Simulation summary

Nb$_3$S$_4$ (space group P6$_3$/m, hexagonal), gadolinium on the niobium site, sublattice concentration 1/12 by MACE-MPA-0 (machine-learned potential) -> substitution energy E$_{sub}$ -0.7 eV
Zr2WMoS8 (space group Pmm2), Se substituting for S (next to 2 Mo and 1 Zr), 1 in 16 by DFT-r2SCAN (remark: doubtful: it includes the strain energy of another functional's geometry) -> substitution energy E$_{sub}$ 0.2 eV
TiRh3 (space group Pm-3m), Mn substituting for Ti, 1 in 8 by DFT-r2SCAN -> substitution energy E$_{sub}$ 1.9 eV
rubidium hydrosulfide (RbHS) (space group R3m, rhombohedral), radium on the rubidium site, sublattice concentration 1/12 by DFT-PBEsol (remark: doubtful) -> substitution energy E$_{sub}$ 0.3 eV
Mo$_4$Nb (space group I4/m, tetragonal), zirconium on the niobium site, sublattice concentration 1/5 by DFT-PBEsol -> substitution energy E$_{sub}$ 0.2 eV
MoTa$_2$Se$_4$Te$_2$ (space group P3m1, trigonal), antimony on the tellurium site (site 2 of 2), sublattice concentration 1/8 by r2SCAN+SOC (remark: doubtful: it includes the strain energy of another functional's geometry) -> substitution energy E$_{sub}$ 1.1 eV
Nb2Pd (space group P4/nmm), V substituting for Nb (next to 13 Nb and 1 Pd), 1 in 16 by r2SCAN+SOC (remark: doubtful: it includes the strain energy of another functional's geometry) -> substitution energy E$_{sub}$ 0.2 eV
SrMgPdZn (space group R3m), Ca substituting for Sr, 1 in 13 by rev-vdW-DF2 (remark: doubtful: it includes the strain energy of another functional's geometry) -> substitution energy E$_{sub}$ 0.1 eV
zero-dimensional perovskite tetracesium lead hexabromide, bismuth on the lead site, sublattice concentration 1/4 by r2SCAN+rVV10 (remark: doubtful: it includes the strain energy of another functional's geometry) -> substitution energy E$_{sub}$ 2.5 eV
Cu$_2$LiSi (space group Fm$\bar{3}$m, cubic), silver on the copper site, sublattice concentration 1/16 by MACE-MPA-0 (machine-learned potential) -> substitution energy E$_{sub}$ 0.5 eV
MoTa$_4$Si$_3$C$_8$ (space group P3m1, trigonal), boron on the carbon site (site 4 of 8), sublattice concentration 1/24 by r2SCAN+D3(BJ) -> substitution energy E$_{sub}$ 0.3 eV
Sb$_2$Se$_2$Te (space group R3m, rhombohedral), phosphorus on the selenium site (6-fold site), sublattice concentration 1/14 by r2SCAN+D3(BJ)-ATM -> substitution energy E$_{sub}$ 1.3 eV